PdNi (R-3m, rhombohedral), -1% axial strain in the [11-20] direction by WC -> density of states within about 0.2 eV of the Fermi level 1.673 states/eV per atom, mean Fermi velocity 2.762 10⁵ m/s, spin polarisation near the Fermi level -79.24 %, largest spin moment on one atom 0.810 μB
GeSSe (P-3m1, trigonal) by PBE+D3(BJ) -> formation energy -0.25 eV/atom